Calculated properties

At the HSE06 hybrid DFT level, a vacancy of Ga in zinc-blende GaAs in F-43m (net spin 1 μB at charge -2 and 0 μB at charge -3) (remark: such values missed their lab check) shows an effective phonon frequency ħΩ for charge state -2 in the -2/-3 configuration coordinate diagram of 11 meV, a relaxation energy in charge state -3, from the equilibrium geometry of charge state -2 of 0.25 eV, a S<sub>HR</sub> in charge state -3, from the geometry of charge state -2 of 18, an effective phonon frequency ħΩ for charge state -3 in the -2/-3 configuration coordinate diagram of 14 meV and a PL FWHM (0 K, electron capture, initial charge -2) of 0.15 eV.
According to ωB97M-V//ωB97X-D3(BJ), gaseous Mo(OEt) (name: ethoxomolybdenum) (remark: not checked against measurements) has a vertical ionization potential of 7.17 eV, an adiabatic ionisation energy of 7.01 eV, an electron affinity at the fixed neutral geometry of 0.69 eV, an electron affinity (adiabatic) of 0.76 eV and a VDE of the anion of 0.77 eV.
At the r2SCAN+rVV10 level, HfO<sub>2</sub> (polar orthorhombic Pca2₁) doped with Sr on 3.12% of the cation sublattice and charge-balanced by vacancies on 1.56% of O sites (zero stress, one Hf<sub>31</sub>SrO<sub>63</sub> SQS supercell, coherent switching path through the t-phase) (remark: not checked against measurements) shows a polarisation switching barrier of 75.8 meV per formula unit, an energy of the switched state relative to the initial state, with the dopant sites unchanged of 30.1 meV per formula unit and a P<sub>s</sub> = ΔP/2 along the c axis of 49.3 μC/cm².
At the HSE06 on r2SCAN+rVV10 geometries level, a freestanding HfO<sub>2</sub> membrane with (010) faces and 6 cation layers, derived from the polar oIII polymorph (Pca2_1) (polar along c, each face carrying 2 × 2 F in place of 2 O per 26 Å²) (remark: not checked against measurements; the k-mesh can miss a band edge) shows an average ionization potential of the two surfaces of 8.34 eV, a mean electron affinity of the two faces of 2.41 eV and a calculated bandgap (counting any surface states) of 5.9 eV.
According to transition-state theory with Eckart tunneling on r2SCAN-D4//ωB97X-D3(BJ), the bimolecular gas-phase abstraction step SiH<sub>3</sub> + MoBr<sub>4</sub> → SiH<sub>3</sub>Br + MoBr<sub>3</sub> (remark: not checked against measurements; in ωB97M-V at 300 °C it's limited by collisions, so only an upper bound; overstated, as the saddle lies below the reactants) has a log10 of the high-pressure-limit rate constant (cm³ molecule⁻¹ s⁻¹) at 100 °C of -9.7, a log10 of the high-pressure-limit rate constant (cm³ molecule⁻¹ s⁻¹) at 200 °C of -10.3, a log10 of the high-pressure-limit rate constant (cm³ molecule⁻¹ s⁻¹) at 300 °C of -10.8 and a log10 of the high-pressure-limit rate constant (cm³ molecule⁻¹ s⁻¹) at 400 °C of -11.2.
At the r2SCAN meta-GGA level, Pt on Zr's site in ZrN in Fm-3m (rich limits set by the pure elements or spontaneous vacancies, ignoring other compounds) (remark: not checked against measurements) shows a heat of solution of bulk platinum at the Zr-rich limit of 4.81 eV and a heat of solution of bulk platinum at the N-rich limit of 2.59 eV.
At the DFT (PBEsol) level, Ruddlesden-Popper Ba3Ti2O7 ((001) film at +2% biaxial strain, space group Fmm2) (remark: not checked against measurements) shows a strain energy E<sub>strain</sub> relative to the zero-stress cell of 64.1 meV per formula unit and an average in-plane normal stress (positive in tension) of 2.8 GPa.
According to rev-vdW-DF2, the reaction SiH<sub>4</sub>* + Cl* → SiH<sub>3</sub>* + HCl* on Si-terminated tetragonal MoSi<sub>2</sub>(112) (remark: not checked against measurements) has a reaction energy E<sub>rxn</sub>, non-interacting separate adsorbates of 0.67 eV.